DFT results

Mn<sub>2</sub>K<sub>3</sub>O<sub>8</sub> [R-3m] by r²SCAN => lattice constant a 5.715 Å, lattice constant c 21.17 Å; vs experiment: a = 5.772, c = 21.349 Å (hexagonal, Ba3(AsO4)2 type, X-ray diffraction)
GaAuZr [Pnma] by r²SCAN => lattice constant a 6.767 Å, lattice constant b 4.048 Å, lattice constant c 7.896 Å
CuYSi [P-6m2] by r²SCAN => lattice constant a 4.009 Å, lattice constant c 4.060 Å
PbZn3S4 [P-43m], Al substituting for Zn, 1 in 12 by r²SCAN => lattice constant a 5.710 Å, mean distance from the doped site to its 4 nearest neighbours 2.291 Å, change in volume per atom 0.892 %
Cu<sub>2</sub>LaSrAs<sub>2</sub> [P-3m1], Ba substitutional on Sr, site fraction 1/4 by r²SCAN => lattice constant a 4.202 Å, lattice constant c 8.736 Å, mean distance from the doped site to its 12 nearest neighbours 3.357 Å, change in volume per atom 1.653 %
HfBaS<sub>3</sub> [R-3c], Sr substitutional on Ba, site fraction 1/6 by r²SCAN => lattice constant a 7.080 Å, lattice constant c 16.95 Å, mean distance from the doped site to its 9 nearest neighbours 3.325 Å, change in volume per atom -0.673 %
Zn<sub>5</sub>MgO<sub>6</sub> [Pm] by r²SCAN => lattice constant a 5.569 Å, lattice constant b 3.226 Å, lattice constant c 7.882 Å
stannite Cu2ZnGeS4 [I-42m], Au substituting for Zn, 1 in 5 by r²SCAN => lattice constant a 5.313 Å, lattice constant c 10.57 Å, mean distance from the doped site to its 4 nearest neighbours 2.468 Å, change in volume per atom 0.762 %